DFT results

tetragonal Pd₄Ti in #87; r2SCAN-L (remark: doubtful: it includes the strain energy of another functional's geometry); formation energy per atom -0.4 eV atom⁻¹
rhombohedral Sb₂SSe₂ in #160; r2SCAN+rVV10 (remark: doubtful: it includes the strain energy of another functional's geometry); formation energy per atom -0.3 eV atom⁻¹
monoclinic AlInPSb in #8; PET-OMAD-S (machine-learned potential); formation energy per atom -0.2 eV atom⁻¹
orthorhombic AuHS in #39, 2D sheet, 1L; r²SCAN (remark: doubtful: it includes the strain energy of another functional's geometry); formation energy per atom -0.1 eV atom⁻¹
tetragonal GaNiRuV in #119; r²SCAN; formation energy per atom -0.4 eV atom⁻¹
CaTlSCl in R3m; HSE06 (remark: doubtful: it includes the strain energy of another functional's geometry); formation energy per atom -1.7 eV atom⁻¹
tetragonal Ni₂PdCo in #119; r²SCAN (remark: doubtful: it includes the strain energy of another functional's geometry); formation energy per atom 0.0 eV atom⁻¹
orthorhombic Ag₂Cs₄PAs in #38; PBEsol; formation energy per atom -0.3 eV atom⁻¹
rhombohedral Cu₃SrBa₂As₃ in #155; MS2 (remark: doubtful: it includes the strain energy of another functional's geometry); formation energy per atom -0.8 eV atom⁻¹
tetragonal NbSc₂Si₂ in #127; optPBE-vdW (remark: doubtful: it includes the strain energy of another functional's geometry); formation energy per atom -0.6 eV atom⁻¹
monoclinic PdGeBi in #12; r2SCAN+D3(BJ)+SOC (remark: doubtful: it includes the strain energy of another functional's geometry); formation energy per atom -0.2 eV atom⁻¹
IrRh5Al8 in P2/m; PET-MAD-S 1.6 (machine-learned potential); formation energy per atom -1.0 eV atom⁻¹
orthorhombic RuZrGe in #62; PBEsol; formation energy per atom -0.8 eV atom⁻¹
Hf4Zr4Ir4CoNi3 in P-43m; SevenNet-l3i5 (machine-learned potential); formation energy per atom -0.7 eV atom⁻¹
Ba4SiGeO8 in Pm; MACE-MPA-0 (machine-learned potential); formation energy per atom -2.8 eV atom⁻¹
orthorhombic Ti₂BN in #63; PET-MAD-S 1.6 (machine-learned potential); formation energy per atom -1.5 eV atom⁻¹
tetragonal Na₄K₂RbCsSe₄ in #107; optB88-vdW; formation energy per atom -1.3 eV atom⁻¹
Y2FeGa6 in Fm-3m; r²SCAN; formation energy per atom -0.5 eV atom⁻¹
Sn5CdTeSe5 in Cm; PET-MAD-S 1.6 (machine-learned potential); formation energy per atom -0.4 eV atom⁻¹
hexagonal Ga₂Fe₆B in #189; PET-OMat-S (machine-learned potential); formation energy per atom -0.2 eV atom⁻¹
trigonal Ge₂Te₃ in #162; rev-vdW-DF2; formation energy per atom 0.0 eV atom⁻¹
Y6P5Bi in C2/m; PET-OMAD-S (machine-learned potential); formation energy per atom -1.5 eV atom⁻¹
hexagonal SnTi₃; rev-vdW-DF2 (remark: doubtful: it includes the strain energy of another functional's geometry); formation energy per atom -0.3 eV atom⁻¹
CrB-type VB in Cmcm; PBEsol; formation energy per atom -0.9 eV atom⁻¹; vs experiment: formation enthalpy -138.49 kJ/mol (298 K)
monoclinic Co₃Ru₂ in #12; LDA (remark: doubtful: it includes the strain energy of another functional's geometry); formation energy per atom 0.2 eV atom⁻¹
1T-TiSSe, 2D sheet, 1L; PET-OMAD-S (machine-learned potential) (remark: doubtful: it includes the strain energy of another functional's geometry); formation energy per atom -1.2 eV atom⁻¹
orthorhombic PtNb₄ in #69; SevenNet-l3i5 (machine-learned potential); formation energy per atom -0.2 eV atom⁻¹
monoclinic V₃TiB₄ in #8; MACE-MPA-0 (machine-learned potential); formation energy per atom -0.9 eV atom⁻¹
hexagonal Au₈PdAgSr₂ in #187; WC (remark: doubtful: it includes the strain energy of another functional's geometry); formation energy per atom -0.5 eV atom⁻¹
hexagonal RhLaGe in #194; r²SCAN; formation energy per atom -0.9 eV atom⁻¹
Co2NiAl in I-4m2; HSE06 (remark: doubtful: it includes the strain energy of another functional's geometry); formation energy per atom -0.3 eV atom⁻¹
orthorhombic Ge₂SSe in #31; LDA (remark: doubtful: it includes the strain energy of another functional's geometry); formation energy per atom -0.3 eV atom⁻¹